{"compound": "anti-Ruddlesden–Popper Ca4As2O", "space_group": "I4/mmm", "method": "r²SCANh", "net magnetic moment μ [Bohr magnetons per atom]": 0.00}
{"compound": "Y2O3", "space_group": "R-3c", "method": "r2SCAN", "net magnetic moment μ [Bohr magnetons per atom]": 0.00}
{"compound": "ScFe3B2", "space_group": "P6/mmm", "method": "r2SCAN", "remark": "the magnetic order is undecided", "net magnetic moment μ [Bohr magnetons per atom]": 0.78}
{"compound": "CrReOF5·4H2O", "space_group": "P21", "method": "r²SCAN+U+rVV10", "remark": "the magnetic order is undecided", "net magnetic moment μ [Bohr magnetons per atom]": 0.20}
{"compound": "Ag6CrF12", "space_group": "R-3", "method": "r2SCAN", "remark": "the magnetic order is undecided", "net magnetic moment μ [Bohr magnetons per atom]": 0.00}
{"compound": "CoCu8", "space_group": "P-3m1", "method": "r2SCAN", "remark": "the magnetic order is undecided", "net magnetic moment μ [Bohr magnetons per atom]": 0.20}
{"compound": "LaNbSi", "space_group": "P4/nmm", "method": "PBEsol", "net magnetic moment μ [Bohr magnetons per atom]": 0.00}
{"compound": "Tb4CdS2", "space_group": "Cmcm", "method": "r2SCAN", "remark": "4f moments left out; the magnetic order is undecided", "net magnetic moment μ [Bohr magnetons per atom]": 0.09}